Computed values

When interstitial O in a stack of amorphous HfO2 between TiN(001) electrodes with 5.2 more O per nm² (4.3 Å from the electrode's outer plane at interface 1, in the amorphous HfO2, 8.6×10¹³ per cm²) is calculated with r2SCAN (remark: one site in one model; includes a wider rearrangement of the stack; only one void was searched; not checked against measurements), the E<sub>f</sub>(E<sub>F</sub>,electrode) relative to molecular O<sub>2</sub> is -2.12 eV.